Computed values

Within r2SCAN on HSE06 geometries, the Zr–Ca complex ($\mathrm{Zr_{Ga}}$–$\mathrm{Ca_{Ga}}$) in β-gallium oxide (C2/m) (charge +1, spin 1/2, on the Ga site with 6 O at a mean 2.00 Å and the Ga site with 6 O at a mean 2.00 Å, about C1 symmetry, nucleus: Ca with 6 O at 2.15 to 2.31 Å, part of the defect, 2.29 Å from the atom with the most spin) (remark: the isotropic part lacks core polarization) is found to have an A$_{iso}$(⁴³Ca) of 2.78 MHz and an anisotropic ⁴³Ca hyperfine constant b (A∥ = a + 2b) of -0.28 MHz.